scalar-relativistic r²SCAN gives an isolated Te⁰–Hf⁰ atom pair (sign convention: + for a positive Hf end, state: lowest found) a dipole moment (1.5 Å apart) of -0.05 D, a dipole moment (1.6 Å apart) of 1.03 D, a dipole moment (1.8 Å apart) of 2.77 D, a dipole moment (2 Å apart) of 3.39 D, a dipole moment (2.2 Å apart) of 3.88 D and a dipole moment (2.4 Å apart) of 4.49 D.